DFT results

a single Ta adatom on Ni(111); RPBE; d(ad–Ni), shortest, most stable site 2.26 Å; Δz from the clean surface's topmost atom, at the most stable binding site 1.66 Å; Bader charge at the preferred adsorption site 0.82 e; unsigned Hirshfeld spin moment of the adatom in its ground-state adsorption site 0.20 Bohr magnetons; hcp−fcc hollow-site energy difference -0.100 eV
lone Ir ad-atom directly on NiAl(110), with no layer in between; r²SCAN+rVV10; nearest-neighbor Ni distance at the saddle point of the minimum-barrier hop 2.26 Å; z<sub>TS</sub> − z<sub>top</sub>(clean) for the lowest-barrier hop 1.56 Å; Bader charge at the transition state of the lowest-barrier hop -1.24 e; absolute Hirshfeld spin moment of the adatom at the saddle point of the easiest hop 0.82 Bohr magnetons